With r2SCAN, we obtain for the H_i–Ga_As complex in zinc-blende GaAs (charge -1, Cs symmetry, local vibrational mode: the 3rd highest of 3, a bend or wag of H across its bonds to Ga and Ga) (remark: the cell may be too small; less sure, as it changed much with one k-point) a proportion of the vibrational mode's kinetic energy localised on the hydrogen of the defect of 0.91 and an angle between ⟨110⟩ and the displacement of the defect H atom of 0 degrees.

With r2SCAN ΔSCF on r2SCAN+rVV10 geometries, we obtain for an O atom (in CO; bonded to C) of reacted Mo(CO)6 (split into C5MoO5 (on Ni) and CO (on Ni)) on bare (111)-oriented nickel surface (coverage 1.20 per nm²) (remark: not checked against measurements; other products may be lower) an O 1s XPS chemical shift (work function of the adsorbate-free surface added) from O bound to C in gas-phase molybdenum hexacarbonyl of -4.14 eV, an initial-state part of the O 1s shift (relative to O bonded to C in gaseous hexacarbonylmolybdenum, after adding the adsorbate-free surface's work function) of -1.15 eV and a final-state (screening) part of the O 1s shift (relative to O bonded to C in gaseous hexacarbonylmolybdenum, after adding the adsorbate-free surface's work function) of -2.99 eV.

Calculations on a Zn atom (bonded to 5 O; to 4 O without the defect; 2.46 Å from the defect) at interstitial H (charge -1; as a hydroxyl; nearest metals Zn at 2.5 Å, Zn at 2.5 Å, In at 2.7 Å, Zn at 2.7 Å and Zn at 2.8 Å) in amorphous InGaZnO_x (In/Ga/Zn molar ratio 1/1/4) with r2SCAN (remark: not checked against measurements; a learned potential made the glass; metals trap two of the electrons, and in HSE06 such forms are almost never as stable as charge +1; includes a lasting rearrangement of the glass; without the cell's charged background, about 0.2 eV higher per unit of positive charge; with the core hole its sign may differ) yield a Zn 1s binding energy shift without final-state effects, relative to the Zn average in the defect-free film of -0.63 eV and a ΔEB(Zn 1s, initial state) with respect to the same site in the defect-free cell of -0.60 eV.

With r2SCAN, we obtain for a Zn atom (bonded to 4 O; 3.49 Å from the defect) at an O vacancy holding one H (charge -1; as H on metal; the missing O was bonded to 1 In and 2 Ga; nearest metals Ga at 1.9 Å, Ga at 2.0 Å, In at 2.3 Å, In at 3.0 Å and Zn at 3.5 Å) in amorphous In-Ga-Zn oxide (In:Ga:Zn = 2:1:1) (remark: such values missed their lab check; a learned potential made the glass; it may ionize in a larger cell; metals trap two of the electrons, and in HSE06 such forms are almost never as stable as charge +1) a ⁶⁷Zn quadrupolar coupling constant C_Q of 35.3 MHz and an EFG asymmetry parameter η of 0.72.

With r2SCAN, we obtain for a freestanding (100) thin film (t = 1.75 nm) of cobalt silicide CoSi (space group #198) (32 atomic layers, both faces Co/Si-terminated and cut 0.87 Å above the next Co/Si layer, with 5.2 F atoms/nm² adsorbed in an ordered layer on the top face) (remark: magnetic here, unlike the bulk, perhaps spuriously) a vertical distance of fluorine above the slab's uppermost atom of 1.59 Å and a d_min(F_ads–Si) of 1.63 Å.

Calculations on vacancy-assisted Pd migration in intermetallic Ni2Al3 (space group #164) (on Al's site, paired with a vacancy of Al) with RPBE on r2SCAN geometries (remark: not checked against measurements; activation energies built on it missed their lab check) yield a migration barrier within the (001) plane of 1.12 eV, an Em (3D), upper bound of 1.67 eV and a highest saddle-point energy for solute jumps, relative to the most stable solute–vacancy pair of 1.12 eV.

With PBEsol (partly with r2SCAN force constants) + T-matrix and Boltzmann transport, we obtain for the point defect Ce_Al in wurtzite AlN (space group #186) (neutral, 1 unpaired electron, 1e20 defects/cm³) (remark: the same calculation in r2SCAN missed its lab check; leaves out scattering by the defect's spin or reorientation; sensitive to a small gap between the defect's levels) an average inverse phonon lifetime due to defects at 2 THz of 13 ns⁻¹, an average inverse phonon lifetime due to defects at 3 THz of 750 ns⁻¹, an average inverse phonon lifetime due to defects at 4 THz of 140 ns⁻¹, an average inverse phonon lifetime due to defects at 6 THz of 87 ns⁻¹, an average inverse phonon lifetime due to defects at 8 THz of 120 ns⁻¹ and an average inverse phonon lifetime due to defects at 12 THz of 94 ns⁻¹.

Calculations on a Ga atom (bonded to 4 O at 1.81 to 1.89 Å) (the higher in coupling of 2 such) in amorphous InGaZnO_x (In/Ga/Zn molar ratio 5/1/3) (defect-free, quenched sample 5) with HSE06 on r2SCAN geometries (remark: such values missed their lab check; a learned potential made the glass) yield a ⁷¹Ga NMR quadrupolar coupling parameter C_Q of -10.2 MHz.

Calculations on the point defect Pt_B in B1 N1 (space group #216) with r2SCAN (remark: the spin is unsure) yield an unpaired electron count at charge +3 of 0.0, an unpaired electron count at charge +2 of 1, an unpaired electron count at charge 0 of 3, an unpaired electron count at charge -1 of 2, an unpaired electron count at charge -2 of 1 and an unpaired electron count at charge -3 of 0.0.

With HSE06, we obtain for a Si dangling bond (backed by three Si, a centre of the Pb family) with N in place of the Si near the interface of SiO2/Si(110) (0.8 Å into the Si from interface 2) (remark: one site in one model; not checked against measurements) a passivation reaction energy (negative if exothermic) exchanging atoms with N2 molecules and Si (Fermi level at mid-gap of Si) of -1.46 eV.

Calculations on the reaction SiH(NMe2)3 → SiH(NMe2)2* + NMe2* (dissociative adsorption) on bare (-111) surface of monoclinic ZrO2 (1.33 nm² cell) with r2SCAN+rVV10 (remark: this method missed its lab check on barriers; no saddle was found; the barrier from the intact adsorbed state is unknown) yield an ETS − EIS (activation barrier from the start of the path) of 0.00 eV.

Calculations on a C atom (bonded to 3 H and Ga, and to Hf of the surface) of intact adsorbed GaMe3 on a-HfO2 (6.7 F/nm²) (coverage 0.84 per nm²) with r2SCAN ΔSCF on r2SCAN+rVV10 geometries (remark: its lab check passed, but had no case like this; one small patch, and a learned potential made the glass; the surface is metastable, as it has a lower form) yield a C 1s BE (vs. E_vac of the adsorbate-free surface, one-point calibration to experiment) of 289.37 eV.

Calculations on an O vacancy with added 2 F near the interface of amorphous SiO2 on amorphous InGaZnO4 (model 2) (5.7 Å into the amorphous SiO2 from interface 2) with r2SCAN (remark: one site in one model; a lower state of another sort isn't counted; not checked against measurements) yield an Eb relative to 2 free F atoms (positive if bound), EF at the VBM of a-InGaZnO4 of 8.75 eV, a −ΔE for the capture of 2 free F atoms, EF at midgap of a-InGaZnO4 of 10.26 eV and a binding energy of 2 F relative to free atoms (positive = bound), with the Fermi level at the conduction band minimum of amorphous InGaZnO4 of 11.77 eV.

With r2SCAN with HSE06 band edges, we obtain for the point defect Sb_As in luzonite Ga0.75Al0.25As (space group #215) (an ordered alloy, in the growth that favours it most, with chemical potentials relative to the elements of 0 eV for Sb and -0.43 eV for As) (remark: not checked against measurements) a formation energy in the 0 charge state with the Fermi level at the valence band maximum of 0.32 eV and an E_form (EF at midgap) of 0.32 eV.

Calculations on the point defect Pt_i in zinc-blende CdS with r2SCAN yield a net atomic charge of Pt from Bader analysis, defect charge state +2 of 0.18 e, a net atomic charge of Pt from Bader analysis, defect charge state +1 of -0.10 e and a net atomic charge of Pt from Bader analysis, defect charge state 0 of -0.30 e.

With r2SCAN with half a core hole, we obtain for an O atom (neighbours Ga at 1.88 Å (which has 4 O), Zn at 1.94 Å (4 O), In at 2.13 Å (5 O), In at 2.39 Å (6 O)) in amorphous In-Ga-Zn oxide (In:Ga:Zn = 3:1:2) (defect-free, quenched sample 5, 1 eV broadening, energy scale calibrated to ZnO's measured peak) (remark: such values missed their lab check; a learned potential made the glass) an E_onset (O K-edge, σ = 0.25 Mb) of 532.23 eV, a center of gravity of the O K-edge absorption from 528 to 548 eV of 539.09 eV, an E_peak (O K-edge XAS, peak 1 of 2) of 534.9 eV and an absorption peak position E_peak at the O K edge (peak 2 of 2) of 537.9 eV.

Calculations on La on Hf's site next to interstitial H in HfZrO4 (space group Pc) (polar orthorhombic phase, Hf and Zr in alternate (001) planes, charge -1, spin 1/2, about C1 symmetry, nucleus: Zr with 7 O at 2.07 to 2.30 Å, with the most spin) with PBEsol on HSE06 geometries (remark: hardly checked against measurements for such a metal; this charge is never the stable one; much of the isotropic part may be the PAW potential's error; the isotropic part is numerically unsure by about 3 MHz; the orbital term is left out, and may be large; the isotropic part lacks core polarization) yield an a_iso(⁹¹Zr) of 13.5 MHz.

Calculations on InAs (space group F-43m) (in uniaxial strain normal to (110), lateral lattice held) with RPBE (remark: not checked against measurements) yield an ideal strength under uniaxial strain (first maximum of the true stress) of 8.40 GPa and an engineering tensile strain at peak stress of 24 %.

With LDA on r2SCAN+rVV10 geometries, we obtain for a free-standing (001) film of 6 cation layers cut from monoclinic (P21/c) HfO2 (2×1 cell, bare, doped with 1 Ba for Hf and 1 O vacancy per 53 Å² cell, dopants in the middle layers) (remark: not checked against measurements) a solution energy per Ba, taking up rock-salt BaO and giving off monoclinic HfO2 of 2.050 eV per Ba and an absolute difference in vacuum-level step between the doped and undoped films of 0.11 eV.

With r2SCAN+rVV10, we obtain for an O atom (in C6O5W; bonded to C; O-C 1.14 Å) of reacted W(CO)6 (split into C6O5W (on Si and Ti) and O (on Si and Ti)) on pristine C54 TiSi2(001) (coverage 0.64 per nm²) (remark: the thin slab distorts; the surface is metastable, as it has a lower form; other products may be lower) a Δz above the uppermost heavy atom of the adsorbate-free surface of 3.7 Å.

With harmonic transition-state theory on optB88-vdW//rev-vdW-DF2, we obtain for the surface reaction SiH3CH3* → SiH2CH3* + H* on silicon-terminated tetragonal WSi2(112) precovered with 4.8 CH3/nm² (1.24 nm² cell) (remark: the same calculation in rev-vdW-DF2 missed its lab check on clean surfaces' barriers; the surface itself rearranges; the layer rearranges into a higher form than its reference, and a lower one may exist; the barrier may be too low, as DFT didn't follow the whole path; DFT didn't follow the whole path) a log₁₀ of the forward rate constant kf (s⁻¹) at 200 °C of 2.4, a log₁₀ of the forward rate constant kf (s⁻¹) at 300 °C of 3.9, a log₁₀ of the forward rate constant kf (s⁻¹) at 400 °C of 5.0, a log10 of the reverse rate constant in s⁻¹ at 300 °C, per site at unit coverages of 4.0 and a log10(sr) at 300 °C, with sr the reactive sticking coefficient without blocking by the layer of -8.7.

Calculations on an ordered monolayer of the alcohol C4H10O (R-OH → RO* + H*, R = butyl, H* on a surface anion) on bare tetragonal SrTiO3(001), SrO-ended with rev-vdW-DF2 (remark: not checked against measurements; a small difference, which magnifies errors) yield a ΔE per added molecule (3.30 → 4.95 molecules/nm², ΔE < 0 favorable) of -1.2 eV.

With PBEsol ΔSCF on r2SCAN+rVV10 geometries, we obtain for an N atom (in C6H17HfN3; bonded to 2 C and Hf; one of 2 alike) of reacted Hf(NMe2)4 (split into C6H17HfN3 (on N and Si), H (on N) and C2H6N (on Si)) on clean β-Si3N4(10-10) surface (coverage 0.76 per nm²) (remark: its lab check passed, but had no case like this; other products may be lower) a N 1s BE (vs. E_vac of the adsorbate-free surface, one-point calibration to experiment) of 404.08 eV and a binding energy offset of the nitrogen 1s photoemission peak from the substrate's own peak of 0.42 eV.

Calculations on the V_C–P_Si complex in 3C-SiC (space group #216) (3C polytype, charge +2, spin 1/2, about C3v symmetry) with DD-PBE0 on HSE06 geometries yield a summed spin population Σρ(C) of 0.33 electrons, a summed spin population Σρ(P) of 0.33 electrons and a summed spin population Σρ(Si) of 0.34 electrons.